## initially clean W(110) with 3.5 H atoms added per nm², recoil ejection of W from the surface, surface-normal outward recoil, W with 10 W-W / 1 W-H bonds to the surface, 1.06 Å below the topmost atom, lateral cell 0.85 nm², 0 K
DFT-r2SCAN results
remark: this method missed its lab check on differences between elements' cohesive energies; the free atom's calculated spin isn't the real one's
single-point removal energy of neutral W with no geometry optimization: 10.06 eV

## initially bare Mo(110), then modified (added Cl: 3.6 per nm²), recoil ejection of MoCl from the surface, kick along the outward normal to the group MoCl as a whole with ligands that it shared with its neighbours, which has 10 Mo-Mo and 2 Cl-Mo bonds to the surface and whose Mo lies 1.92 Å below the highest atom, 0.84 nm² cell at 0 K
PBEsol on r2SCAN geometries results
remark: the same calculation in r2SCAN missed its lab check on differences between elements' cohesive energies
energy to remove a neutral MoCl fragment to infinity without any relaxation: 10.12 eV

## Si(100)-(2×1):Br with one Br per dimer Si atom, recoil ejection of Si from the surface, 0 K, 1.18 nm² cell, Si kicked outward along the normal, 4 Si-Si bonds to the surface, 3.31 Å below the topmost atom
RPBE on r2SCAN geometries results
remark: the same calculation in r2SCAN missed its lab check on differences between elements' cohesive energies
single-point removal energy of neutral Si with no geometry optimization: 8.04 eV

## chlorinated monoclinic HfO2(-111) with 2.3 terminal Cl per nm² and 6.9 bridging Cl per nm², recoil ejection of O from the surface, PKA: O, 3 O-Hf bonds to the surface, depth 2.20 Å below the highest atom, polar angle 25° from the outward normal, random unblocked azimuth, 1.31 nm² cell, 0 K
r2SCAN+rVV10 on r2SCAN geometries results
remark: not checked against measurements
single-point removal energy of neutral O with no geometry optimization: 9.35 eV

## fluorinated α-Al2O3(0001), with 5.1 terminal F and 5.1 bridging F per nm², recoil ejection of AlF from the surface, kick along the outward normal to the group AlF as a whole with ligands that it shared with its neighbours, which has 5 Al-O and 2 F-Al bonds to the surface and whose Al lies 3.24 Å below the highest atom, 1.37 nm² cell at 0 K
RPBE on r2SCAN geometries results
remark: not checked against measurements
energy to remove a neutral AlF fragment to infinity without any relaxation: 11.84 eV

## amorphous SiO2 with 1.4 free OH per nm², recoil ejection of Si(OH) from the surface, kick along the outward normal to the group Si(OH) as a whole, which has 3 Si-O bonds to the surface and whose Si lies 1.05 Å below the highest atom, 1.45 nm² cell at 0 K
RPBE on r2SCAN geometries results
remark: not checked against measurements; a learned potential made the glass
energy to remove a neutral Si(OH) fragment to infinity without any relaxation: 13.76 eV

## TiN(100) partially O-substituted on the N sublattice at 2.8 per nm², initially bare, recoil ejection of TiO from the surface, kick along the outward surface normal applied to TiO as a unit, bridging ligands included, 3 Ti-N, 1 Ti-O and 4 O-Ti surface bonds, Ti 0.22 Å beneath the topmost atom, 0.71 nm² supercell, T = 0 K
RPBE on r2SCAN geometries results
remark: not checked against measurements
energy to remove a neutral TiO fragment to infinity without any relaxation: 10.20 eV

## Si0.5Ge0.5(100)-(2×1) with one H on each dimer atom, then O added at 6.5 per nm², recoil ejection of SiO from the surface, kick along the outward normal to the group SiO as a whole with ligands that it shared with its neighbours, which has 2 Si-Si, 1 Si-Ge and 1 O-Si bonds to the surface and whose Si lies 3.56 Å below the highest atom, 1.22 nm² cell at 0 K
HSE06 on r2SCAN geometries results
remark: not checked against measurements
energy to remove a neutral SiO fragment to infinity without any relaxation: 7.95 eV

## initially clean Al(111) with 7.3 Br atoms added per nm², recoil ejection of AlBr2 from the surface, AlBr2 recoiling as a unit along the outward normal, bound to the surface by 2 Al–Br bonds, its Al initially 1.27 Å below the uppermost atom, 0.83 nm² supercell at 0 K
DFT-r2SCAN results
remark: this method missed its lab check on differences between elements' cohesive energies
energy to remove a neutral AlBr2 fragment to infinity without any relaxation: 3.16 eV

## bare a-InGaZnO4, recoil ejection of O from the surface, O atom 0.38 Å below the topmost atom, with 2 O-Ga bonds to the surface, recoil along the outward surface normal, 1.16 nm² cell, 0 K
HSE06 on r2SCAN geometries results
remark: not checked against measurements; a learned potential made the glass
single-point removal energy of neutral O with no geometry optimization: 6.14 eV

## initially clean Cu(111) with 18.2 N atoms added per nm², recoil ejection of N from the surface, PKA: outermost N with 4 N–Cu bonds to the surface, direction: outward normal, cell: 0.66 nm², temperature: 0 K
RPBE on r2SCAN geometries results
remark: the same calculation in r2SCAN missed its lab check on differences between elements' cohesive energies
single-point removal energy of neutral N with no geometry optimization: 5.13 eV

## H-terminated 4H-SiC(0001) with one H bonded to every topmost Si, recoil ejection of C from the surface, C atom 2.10 Å below the topmost atom, with 4 C-Si bonds to the surface, recoil along the outward surface normal, 0.98 nm² cell, 0 K
RPBE on r2SCAN geometries results
remark: not checked against measurements
single-point removal energy of neutral C with no geometry optimization: 12.40 eV

## initially bare MgO(100), with O replaced by 2 F at 5.7 per nm², recoil ejection of Mg from the surface, out-of-plane outward kick to Mg, surface bonds 3 Mg-O and 2 Mg-F, 2.27 Å below the highest atom, 1.41 nm² cell, T 0 K
PBEsol on r2SCAN geometries results
remark: not checked against measurements
single-point removal energy of neutral Mg with no geometry optimization: 10.99 eV

## monolayer MoS2 with an areal density of 2.9 nm⁻² of O substituted on the S sublattice, recoil ejection of MoO2 from the surface, MoO2 kicked as a unit along the outward surface normal, shared ligands included, bound by 4 Mo-S and 4 O-Mo bonds, Mo 1.66 Å below the topmost atom, 1.40 nm² supercell, T = 0 K
DFT-r2SCAN results
remark: not checked against measurements
energy to remove a neutral MoO2 fragment to infinity without any relaxation: 17.06 eV

## bare Pt(100) slab, recoil ejection of Pt from the surface, Pt at the very top of the surface launched straight out along the normal, 8×Pt-Pt bonds, A = 1.23 nm², T = 0 K
RPBE on r2SCAN geometries results
remark: the same calculation in r2SCAN missed its lab check on differences between elements' cohesive energies
single-point removal energy of neutral Pt with no geometry optimization: 5.47 eV

## HCl/Ge(100) at a coverage of 4.7 HCl per nm² (starting from the clean p(2×2) buckled-dimer surface), recoil ejection of H from the surface, H atom 0.50 Å below the topmost atom, with 1 H-Ge bond to the surface, recoil along the outward surface normal, 1.28 nm² cell, 0 K
r2SCAN+rVV10 on r2SCAN geometries results
remark: the same calculation in r2SCAN missed its lab check on differences between elements' cohesive energies
single-point removal energy of neutral H with no geometry optimization: 3.27 eV

## initially clean Ru(0001) with 7.9 O atoms added per nm², recoil ejection of Ru from the surface, surface-normal outward recoil, Ru with 9 Ru-Ru / 2 Ru-O bonds to the surface, 1.16 Å below the topmost atom, lateral cell 0.76 nm², 0 K
r2SCAN+rVV10 on r2SCAN geometries results
remark: the same calculation in r2SCAN missed its lab check on differences between elements' cohesive energies
single-point removal energy of neutral Ru with no geometry optimization: 9.35 eV

## AlN(0001) surface with NH2 on 75 % of the outermost Al atoms and NH3 on the remaining 25 %, recoil ejection of NH2 from the surface, 1.00 nm² cell, 0 K, initial velocity along the outward normal given to the whole NH2 unit, which is anchored by 1 N-Al bond and whose N sits 0.57 Å below the top atom
r2SCAN+rVV10 on r2SCAN geometries results
remark: not checked against measurements
energy to remove a neutral NH2 fragment to infinity without any relaxation: 4.68 eV

## m-ZrO2(-111) (bare, then O exchanged for 2 F, 6.8/nm²), recoil ejection of ZrF from the surface, kick along the outward surface normal applied to ZrF as a unit, bridging ligands included, 4 Zr-O, 3 Zr-F and 1 F-Zr surface bonds, Zr 2.95 Å beneath the topmost atom, 1.33 nm² supercell, T = 0 K
RPBE on r2SCAN geometries results
remark: not checked against measurements
energy to remove a neutral ZrF fragment to infinity without any relaxation: 17.48 eV